First-principles data

N substituting for one Zr atom at a depth of 4.6 Å in Si-terminated ZrSi2(021), axes c < a < b, N relaxes off the site / rev-vdW-DF2 / vertical offset of N above the highest atoms of the clean substrate: -2.91 Å / displacement Δr of N from its nominal lattice site: 1.79 Å / distance from the nitrogen atom to its nearest silicon neighbor: 1.81 Å / atoms-in-molecules (AIM) charge of nitrogen: -2.17 e / max. host atom displacement: 0.31 Å